Simulation summary

| Crystal | Symmetry | Case | Functional | Remark | Result |
|---|---|---|---|---|---|
| Cd4MnS5 | I-4, No. 82 | Se on the S site (Se_S) (next to 3 Cd and 1 Mn), site fraction 1/15 | DFT-r2SCAN | - | net spin moment of the cell 15 μB; largest spin moment on one atom 4.365 μB |
| Rb2MgCl2Br2 | I4/mmm, No. 139 | neutral missing Br atom (v_Br), supercell of 35 atoms | PBEsol+D3 | - | net spin moment of the cell 1 μB; largest spin moment on one atom 0.461 μB |
| V2Pt2SSe7 | Pm, No. 6 | Te on the Se site (Te_Se) (site 2 of 7), site fraction 1/14 | HISS | - | net spin moment of the cell 4 μB; largest spin moment on one atom 1.418 μB |
| Na2LiIrCl6 | R3, No. 146 | neutral H interstitial (H_i), supercell of 40 atoms | v2-sregTM | - | net spin moment of the cell 1 μB; largest spin moment on one atom 0.574 μB |
| Hf3PtS8 | C2/m, No. 12 | As on the S site (As_S) (site 3 of 4), site fraction 1/24 | DFT-r2SCAN | - | net spin moment of the cell 1 μB; largest spin moment on one atom 0.312 μB |
| RbVOBr4 | C2 | neutral O vacancy, 28-atom cell | r2SCAN+D3(BJ) | - | net spin moment of the cell 2 μB |
| w-BN | P6_3mc, No. 186 | Pt on the B site (Pt_B), site fraction 1/24 | DFT (LDA) | - | net spin moment of the cell 1 μB; largest spin moment on one atom 0.337 μB |
| Na2GeSe3 | P2_1/c, No. 14 | P on the Se site (P_Se) (site 2 of 3), site fraction 1/12 | DFT-r2SCAN | - | net spin moment of the cell 1 μB; largest spin moment on one atom 0.418 μB |
| HfSiC2 | P6_3mc, No. 186 | Sb on the Si site (Sb_Si) (site 2 of 2), site fraction 1/12 | TASK | - | net spin moment of the cell 1 μB; largest spin moment on one atom 0.081 μB |
| HMnOCl | Cmc2_1, No. 36 | Zn on the Mn site (Zn_Mn), site fraction 1/8 | DFT-PBEsol | - | net spin moment of the cell 5 μB; largest spin moment on one atom 4.245 μB |
| RbLi2SbBr6 | R-3, No. 148 | Pb on the Sb site (Pb_Sb), site fraction 1/4 | DFT-r2SCAN | - | net spin moment of the cell 1 μB; largest spin moment on one atom 0.169 μB |
| InAl5P3Sb3 | P3m1, No. 156 | Zn on the In site (Zn_In), site fraction 1/4 | mBEEF | doubtful: the moment doesn't fit the electron count, so bands are partly filled on this k-mesh | net spin moment of the cell 0.556 μB; largest spin moment on one atom 0.060 μB |
| Ga3Al5P6As2 | Pm, No. 6 | neutral missing P atom (v_P) (site 1 of 6), supercell of 32 atoms | DFT-PBEsol | - | net spin moment of the cell 0.998 μB; largest spin moment on one atom 0.099 μB |
| LiCO2 | P21/c | B substituting for C, 1 in 8 | DFT-r2SCAN | - | net spin moment of the cell 1 μB; largest spin moment on one atom 0.149 μB |
| Sn4Ge4S3Se5 | Pm, No. 6 | Sb on the Se site (Sb_Se) (site 4 of 5), site fraction 1/10 | DFT-HSE06 | doubtful | net spin moment of the cell 0.250 μB; largest spin moment on one atom 0.052 μB |
| Sr2CoTeO6 | P21/c | Mn substituting for Co, 1 in 4 | DFT-r2SCAN | - | net spin moment of the cell 14 μB; largest spin moment on one atom 4.280 μB |